Computed values

1. HfInSe₂ in R3̄m: r²SCAN+SOC (remark: doubtful: it includes the strain energy of another functional's geometry) E_f -1.08 eV/atom
2. P₂SiSn in I4̄2d: PET-MAD-S 1.6 (machine-learned potential) E_f 0.06 eV/atom
3. AgScTe₂ in R3m: PBEsol E_f -0.76 eV/atom
4. As₃Ga₅Sb₂ in Imm2: PBEsol E_f -0.22 eV/atom
5. AuGa₃Mg₃Pd₂ in P6̄2m: r2SCAN E_f -0.51 eV/atom
6. Ca₃MoO₆ in C2/m: LDA (remark: doubtful: it includes the strain energy of another functional's geometry) E_f -3.05 eV/atom
7. Ge₂La₂TiZr in Immm: r2SCAN E_f -0.69 eV/atom
8. Al₅Cu in P4/mmm: HSE06 (remark: doubtful: it includes the strain energy of another functional's geometry) E_f -0.05 eV/atom
9. Al₂GaInSb₄ in P3m1: PBEsol E_f -0.09 eV/atom
10. Ga₂SbSe in R3̄m: HSE06 E_f -0.15 eV/atom
11. Al₄As₂InN₃ in R3m: PBEsol E_f -0.47 eV/atom
12. Ba₄I₅Sb in C2/m: LDA (remark: doubtful: it includes the strain energy of another functional's geometry) E_f -1.87 eV/atom
13. BeSSeTeZn₂ in C2: PET-MAD-S 1.6 (machine-learned potential) E_f -0.79 eV/atom
14. Hf₃S in R3̄c: rev-vdW-DF2 E_f -0.71 eV/atom
15. Ag₂AlSc₃ in P3̄m1: GAM (remark: doubtful: it includes the strain energy of another functional's geometry) E_f -0.15 eV/atom
16. GePtTi in P6₃/mmc: PBEsol E_f -0.78 eV/atom
17. GaTi in Amm2: r2SCAN E_f -0.46 eV/atom
18. AlGa₂N₄Sc in P2/m: HSE06 (remark: doubtful: it includes the strain energy of another functional's geometry) E_f -0.87 eV/atom
19. BiSb₃SeTe₅ in Cm: r²SCAN+D4 E_f -0.19 eV/atom
20. LiMg₃O₄Tl in Cm: HSE06 E_f -2.10 eV/atom
21. Ir6SiGe in I-42m: r2SCAN E_f -0.24 eV/atom
22. AlAsGaIn₂Sb₃ in Cm: r²SCAN+SOC (remark: doubtful: it includes the strain energy of another functional's geometry) E_f -0.28 eV/atom
23. Hf₃N₄Zr in I4/mmm: WC (remark: doubtful: it includes the strain energy of another functional's geometry) E_f -2.15 eV/atom
24. Sr3La2O6 in I4/mmm: SevenNet-0 (machine-learned potential) E_f -2.83 eV/atom